Calculated properties

compound & method & remark & ΔE of dissociation at 0 K [eV] \\
\hline
bond cleavage in isolated Ir(CO)(NO)⁻ giving Ir(CO)⁻ + NO & ωB97M-V//ωB97X-D3(BJ) & not checked against measurements; the double hybrid and the other functionals disagree; spin-contaminated & 2.68 \\